Simulation summary

crystal  space group  functional  reflectance (450 nm) [%]  reflectance (550 nm) [%]  reflectance (633 nm) [%]  reflectance (650 nm) [%]
Y3Pd2Ag2  Cmmm  r2SCAN  40  45  52  53
orthorhombic Zn5Pt5La2  Pmmm, no. 47  r2SCAN  45  57  62  63
rhombohedral Sn2In15Ba2  R-3m, no. 166  r2SCAN  82  79  79  79
orthorhombic GaZnCu2Y  Imm2, no. 44  r2SCAN  40  63  76  77